Formula & Symmetry & System & Functional & Result \\
\hline
cubic CaSiO$_{3}$ perovskite & Pm$\bar{3}$m & substitutional tungsten impurity at the calcium site, 1 in 8 & mBEEF & ΔE$_{sub}$ 12.29 eV \\
tetragonal Sn$_{3}$CdSe$_{4}$ & P4/mmm & (110) slab, 14.7 Å film & r2SCAN meta-GGA & mean nearest-neighbour (NN) spacing 2.819 angstrom; geometric slab thickness excluding atomic radii 11.82 angstrom; closest atom–atom distance 2.744 angstrom \\
monoclinic HgSn$_{2}$MgSe$_{4}$ & P2/m & neutral magnesium-on-tin antisite (site 1 of 2), 32-atom cell & r2SCAN meta-GGA & electronic DOS in a window of about ±0.4 eV centered on the Fermi energy 0.178 states/eV per atom \\
hexagonal PdPt$_{3}$ & P6$_{3}$/mmc & (10$\bar{1}$0) slab, 9.4 Å film & DFT (PBEsol) & electron work function 5.54 eV \\